DFT results

With DD-r²SCANH with spin-orbit coupling, we obtain for AgBi(CO<sub>3</sub>)<sub>2</sub> (#148) an excess of the least direct gap over the band gap by DD-r2SCANH of 0.00 eV.
With DD-r²SCANH with spin-orbit coupling, we obtain for CuAl2Te3I (Cm) an excess of the least direct gap over the band gap by DD-r2SCANH of 0.03 eV.
With DD-r²SCANH with spin-orbit coupling, we obtain for RbCaBr3 (Pnma) an excess of the least direct gap over the band gap by DD-r2SCANH of 0.00 eV.
With DD-r²SCANH with spin-orbit coupling, we obtain for ZnGeTe<sub>5</sub> (#82) an excess of the least direct gap over the band gap by DD-r2SCANH of 0.02 eV.
Calculations on AgBiO<sub>2</sub> (#166) with DD-r²SCANH with spin-orbit coupling yield an excess of the least direct gap over the band gap by DD-r2SCANH of 1.38 eV.
Calculations on 2H-copper aluminum dioxide with DD-r²SCANH with spin-orbit coupling yield an excess of the least direct gap over the band gap by DD-r2SCANH of 0.44 eV.
Calculations on Sr<sub>3</sub>Sc<sub>2</sub>O<sub>5</sub>Cl<sub>2</sub> (#139) with DD-r²SCANH with spin-orbit coupling yield an excess of the least direct gap over the band gap by DD-r2SCANH of 0.27 eV.
With DD-r²SCANH with spin-orbit coupling, we obtain for Be3WN4 (P-43m) an excess of the least direct gap over the band gap by DD-r2SCANH of 0.08 eV.
With DD-r²SCANH with spin-orbit coupling, we obtain for CaLu<sub>2</sub>Se<sub>4</sub> (#141) an excess of the least direct gap over the band gap by DD-r2SCANH of 0.00 eV.
Calculations on CsKNb<sub>2</sub>O<sub>6</sub> (#160) with DD-r²SCANH with spin-orbit coupling yield an excess of the least direct gap over the band gap by DD-r2SCANH of 0.03 eV.
Calculations on YAgO<sub>2</sub> (#166) with DD-r²SCANH with spin-orbit coupling yield an excess of the least direct gap over the band gap by DD-r2SCANH of 0.53 eV.
With DD-r²SCANH with spin-orbit coupling, we obtain for Li<sub>2</sub>TaSbO<sub>6</sub> (#13) an excess of the least direct gap over the band gap by DD-r2SCANH of 0.00 eV.
With DD-r²SCANH with spin-orbit coupling, we obtain for Li<sub>2</sub>PbS<sub>2</sub> (#164) an excess of the least direct gap over the band gap by DD-r2SCANH of 0.00 eV.
Calculations on HfSnO4 (Cmmm) with DD-r²SCANH with spin-orbit coupling yield an excess of the least direct gap over the band gap by DD-r2SCANH of 0.00 eV.
Calculations on SrZrN<sub>2</sub> (#166) with DD-r²SCANH with spin-orbit coupling yield an excess of the least direct gap over the band gap by DD-r2SCANH of 0.53 eV.
With DD-r²SCANH with spin-orbit coupling, we obtain for lead zirconate titanate 50/50 (#107) an excess of the least direct gap over the band gap by DD-r2SCANH of 0.54 eV.